With r²SCAN, we obtain for the Lomer edge dislocation in InAs (F-43m) (Burgers vector 1/2⟨110⟩, line along ⟨110⟩, glide plane (001), core structure: 5/7 ring, dipole array with cores 21 Å apart) (remark: not checked against measurements; the cell has little or no gap, so it may not be converged; the crystal between the cell's cores is strongly sheared) an E/L (core + elastic), As/In core average of 0.839 eV/Å. Calculations on the etch step (*Si)2(*SiH)SiF + HF(g) + H2O(g) → (*Si)(*SiH)SiF2 + *SiH + H2O(g) (HF breaking the Si-Si back bond, with H2O as the proton's relay) on Si(100) 2×1 with both atoms of every dimer bearing one H (1.18 nm² slab cell) with rev-vdW-DF2//r2SCAN+rVV10 (remark: r2SCAN+rVV10 missed its lab check on barriers; a higher saddle may lie on the way; the saddle covers only a later part of the step) yield an energy barrier from the adsorbed state of 1.25 eV and a transition-state energy relative to the separated reactants of 0.43 eV. Calculations on AlCl3 adsorbed on a full inhibitor layer of aniline (bound by aniline → C6H6N* + ½ H2; 2.0 per nm²), less one molecule per cell, on bare W(110) (1.48 nm² cell) with transition-state theory on optB88-vdW//r2SCAN+rVV10 (remark: not checked against measurements; with estimated vibrations) yield an E_a(molecular desorption, 250 °C) in the Arrhenius rate law of 2.72 eV, a log10(k_des/s⁻¹) for molecular desorption at 150 °C of -15.7, a log10(k_des/s⁻¹) for molecular desorption at 250 °C of -9.5 and a log10(k_des/s⁻¹) for molecular desorption at 350 °C of -5.3. With LAK ΔSCF on r2SCAN geometries, we obtain for an O atom (bonded to 3 Hf at 2.07 to 2.27 Å; 2.3 Å from the defect's centre; 4.7 Å into the monoclinic HfO2(010) from the electrode's outer plane) at an O vacancy (4.3 Å into the monoclinic HfO2(010) from the electrode's outer plane) in a stack of monoclinic HfO2(010) sandwiched between TiN(001) electrodes with an excess of 3.7 O atoms/nm² (remark: atoms' shifts narrowly missed their lab check; one small model of the interface; includes a wider rearrangement of the stack) an O 1s core-level shift relative to the same atom in the defect-free structure of -0.04 eV. With r²SCAN, we obtain for an O atom (bonded to 3 In and 1 Ga at 1.88 to 2.43 Å) in amorphous In-Ga-Zn-O (In:Ga:Zn = 2:2:1) (pristine, quenched model 7) (remark: such values missed their lab check; a learned potential made the glass) a ¹⁷O QCC (C_Q) of -3.22 MHz and a η_Q of 0.61. Calculations on a 2-atom Fe cluster on bare monoclinic HfO2(-111) with r2SCAN+rVV10 (remark: this method missed its lab check; reactions weren't searched for, so a lower one may exist) yield an energy difference E(surface bonds broken) − E(lowest intact form) of -0.02 eV. With r2SCAN+rVV10, we obtain for surface-hydroxylated hexagonal La2O3(0001) with a rearranged, OH-bearing structure, after adsorption of 5.0 × 10¹⁴ HCl molecules/cm² (1.20 nm² slab cell) (remark: a rebuilt layer, which a real surface needn't reach) an avg. Bader partial charge, added H on 1 O of 0.58 e and a mean H-O bond length for added H bonded to 1 O of 0.980 Å. Calculations on the reaction O-H* + GeCl4 → O-GeCl3* + HCl on dehydrated a-SiO2 (1.4 free OH nm⁻², strained and exposed Si) (in-plane cell area 1.45 nm²) with r2SCAN+rVV10 (remark: this method missed its lab check on barriers; one patch of a glass that a learned potential made; the slab has a lower form) yield a reaction barrier from the adsorbed state of 1.10 eV and a transition-state energy relative to the separated reactants of 0.53 eV. Calculations on V_S–Cl_S vacancy–substitution complex, coplanar, in isolated monolayer 2H-WS2 with rev-vdW-DF2 (remark: not checked against measurements) yield a neutral formation energy from Cl2 gas and α-S of 3.98 eV. Calculations on Si2H6 on an unpassivated Ge(100) wafer surface, p(2×2) with buckled dimers (0.78 intact molecules per nm²) with RPBE-D3//r2SCAN+rVV10 (remark: the same calculation in r2SCAN+rVV10 missed its lab check; at best metastable, as a reacted form is lower in r2SCAN+rVV10) yield an adsorption energy E_ads (negative = exothermic) of -0.35 eV. With rev-vdW-DF2, we obtain for CH3CCH(ads) → CH2CCH(ads) + H(ads) on the Rh(211) surface a C-H separation at the saddle point for the dissociating bond of 1.50 Å, a ν‡ (magnitude of the imaginary frequency, fixed slab) of 838 cm^-1, a net Bader charge of the adsorbate at the transition state of -0.32 e and a ZPVE correction to the forward barrier height of -0.14 eV. Calculations on a surface Al atom (bonded to 5 O, and to F of the adsorbate; 2.0 Å below the adsorbate-free surface's top heavy atom) beside intact adsorbed TaF5 on amorphous Al2O3 with 7.2 OH groups/nm² (surface concentration Γ = 0.90 nm⁻²) with r2SCAN on r2SCAN+rVV10 geometries (remark: one small patch, and a learned potential made the glass; the surface is metastable, as it has a lower form; a bond of the surface opens) yield an initial-state Bader charge of Al (no core hole) of 2.52 e and a Bader charge on core-ionised Al, counting the hole's positive charge of 3.00 e. Calculations on the reaction C2H2(g) → C2H2* (addition to dangling bonds; one C atom bonds to the bare site) at a bare C atom on otherwise H-covered diamond(111) (a neighbouring C bears H, 0.88 nm² cell) with r2SCAN+rVV10 yield a ZPE contribution to the surface reaction barrier E_a, referenced to the adsorbed reactant of -0.02 eV, a ΔE_ZPE of the TS with respect to the separated reactants of 0.00 eV, a zero-point energy correction to the adsorption energy before reaction of 0.02 eV and a change in the product's energy relative to the separated reactants on including ZPE of 0.10 eV. With HSE06, we obtain for the polar Pca2₁ phase of HfO2 with 3.12 cat.% Ba and 6.25 cat.% Nb (zero stress, single Hf29Nb2BaO64 SQS, single domain, axis 1 ∥ long axis, axis 3 ∥ P (fluorite reference)) (remark: not checked against measurements) an elastic stiffness constant C44 of 91 GPa, an elastic stiffness constant C55 of 82 GPa and an elastic stiffness constant C66 of 124 GPa. Calculations on a single Nb adatom on bare TiN(111), ending in Ti with transition-state theory on RPBE with rev-vdW-DF2's prefactor (remark: the same calculation in r2SCAN+rVV10 missed its lab check on barriers; the program warned about an electronic state; the slab's magnetism may be an artefact) yield a single-path hopping rate in the most favourable direction at 25 °C of 2.1e+09 s⁻¹, a single-path hopping rate in the most favourable direction at 100 °C of 8.6e+09 s⁻¹, a single-path hopping rate in the most favourable direction at 250 °C of 4.3e+10 s⁻¹ and a single-path hopping rate in the most favourable direction at 400 °C of 1.1e+11 s⁻¹. With r2SCAN+rVV10, we obtain for an unsupported (-201) thin film of β-phase (C2/m) Ga2O3 with a thickness of 2 cation layers (orientation given in the axes of a 12.2 × 3.0 × 5.8 Å cell, both faces clean) (remark: not checked against measurements; the film left that phase as it relaxed, and what it became depends on the search) a mean Bader charge of the cations in cation layer 1 from the higher-vacuum-level face of 1.90 e and a mean Bader charge of the cations in cation layer 2 from the higher-vacuum-level face of 1.92 e. With r2SCAN+rVV10, we obtain for an unsupported (10-10) nanosheet of 6 cation layers taken from the wurtzite polymorph of AlN (P6_3mc) (under -2% biaxial strain, clean surfaces) (remark: the same calculation in HSE06 missed its lab check; the k-mesh can miss a band edge) an IE from the bulk valence band edge (two-face mean) of 6.17 eV. Calculations on gaseous TiCl2(OtBu)⁻ (anion of: (tert-butoxo)dichlorotitanium) with ωB97M-V//ωB97X-D3(BJ) yield a spin multiplicity of the ground state of 3. Calculations on F interstitial in amorphous In-Zn-O (In:Zn = 5:1) (fluoride site in the -1 state, F bound to 2 In (2.14, 2.21 Å), E_F at the CB edge, ref. ½F2) with r²SCAN (remark: a learned potential made the glass; not checked against measurements; one site in one model) yield a defect formation energy E^f[X^q] for q = -1 of -2.91 eV. With detailed balance with unit sticking on r2SCAN+rVV10//rev-vdW-DF2, we obtain for atomic Zn adsorbed on Mo(110) (remark: the same calculation in rev-vdW-DF2 missed its lab check on binding energies) a log10 of the desorption rate constant in s⁻¹ at 200 °C of -6.1, a log10 of the desorption rate constant in s⁻¹ at 300 °C of -2.6 and a log10 of the desorption rate constant in s⁻¹ at 400 °C of -0.2. Calculations on MgO in the B1 (NaCl) phase ((001) film clamped to the lattice of NbN, space group I4/mmm, pseudocubic axes a ≤ b, single domain at 0 K and fixed strain) with GGA-PBEsol (remark: not checked against measurements; r2SCAN+rVV10 misses the rise in permittivity seen in real (Be,Mg)O films) yield a cross-plane relative permittivity ε_r from the D–E chord between ±1 MV/cm of 7.50, an out-of-plane ΔP at 1 MV/cm of 0.58 μC/cm2 and an ESD (1 MV/cm, field normal to film) of 0.29 J/cm³. With harmonic transition-state theory on rev-vdW-DF2, we obtain for the reaction Ti(N(CH3)2)* → Ti* + N(CH3)2* on Si-terminated C54-TiSi2(111) (remark: this method missed its lab check on barriers; the saddle has no imaginary mode on a rigid slab; the surface itself rearranges) a log10 k_fwd (s⁻¹) at 200 °C of -1.6, a log10 k_fwd (s⁻¹) at 300 °C of 0.6, a log10 k_fwd (s⁻¹) at 400 °C of 2.2 and a log10 of the reverse reaction rate per site in s⁻¹ at unit coverages and 300 °C of 6.6. Calculations on an In atom (bonded to 5 O and 1 H; to 6 O without the defect; 1.95 Å from the defect) at interstitial H (charge -1; as H on metal; nearest metals Ga at 1.7 Å, In at 2.0 Å, Ga at 3.1 Å, Ga at 3.2 Å and Ga at 3.2 Å) in amorphous In-Ga oxide (In:Ga = 1:5) with r²SCAN (remark: not checked against measurements; a learned potential made the glass; usually not the lowest form at this charge; includes a lasting rearrangement of the glass; without the cell's charged background, about 0.2 eV higher per unit of positive charge; with the core hole its sign may differ) yield an initial-state In 1s core-level binding energy shift relative to the In average in the defect-free film of 0.28 eV and an In 1s BE shift (initial state only, same atom, defective minus pristine) of 0.41 eV. Calculations on the gas-phase reaction C2H6 → C2H4 + H2 with r2SCAN+rVV10//PBE0-D3(BJ) (remark: not checked against measurements) yield a ΔH_298K of reaction of 147.0 kJ mol⁻¹.